DFT results

Within RPBE, N migration along the Σ9 (221)[1-10] symmetrical tilt grain boundary in fcc Cu (remark: the same calculation in r2SCAN missed its lab check) is found to have an energy difference between substitutional N and the most stable state of N there of 0.34 eV and a relative energy of interstitial N, referenced to the most stable N state there of 0.00 eV. Within RPBE, boundary diffusion of N in hcp Ru along the (11-23)[1-100] symmetric tilt boundary (remark: the same calculation in r2SCAN missed its lab check) is found to have an energy difference between substitutional N and the most stable state of N there of 0.77 eV and a relative energy of interstitial N, referenced to the most stable N state there of 0.00 eV.